{"formula": "zinc blende SiC", "case": "chromium on the silicon site, charge state +1, 1 unpaired electron, free-carrier scattering neglected, defect concentration 1 × 10²⁰ cm⁻³", "xc": "r²SCAN + T-matrix and Boltzmann transport", "remark": "this method missed its lab check on dopants that give free carriers; leaves out scattering by the defect's spin or reorientation", "mean phonon-defect scattering rate from the mass change alone (2 THz) [ns⁻¹]": 0.051, "mean phonon-defect scattering rate from the mass change alone (3 THz) [ns⁻¹]": 0.30, "mean phonon-defect scattering rate from the mass change alone (4 THz) [ns⁻¹]": 1.2, "mean phonon-defect scattering rate from the mass change alone (6 THz) [ns⁻¹]": 14, "mean phonon-defect scattering rate from the mass change alone (8 THz) [ns⁻¹]": 79, "mean phonon-defect scattering rate from the mass change alone (12 THz) [ns⁻¹]": 37}
{"formula": "amorphous In-Zn oxide (In:Zn = 2:1)", "case": "O atom (bonded to 4 In at 2.02 to 2.25 Å), defect-free, quenched sample 8", "xc": "r²SCAN", "remark": "such values missed their lab check; a learned potential made the glass", "quadrupole coupling C_Q of ¹⁷O [MHz]": -1.16, "field-gradient asymmetry η": 0.67}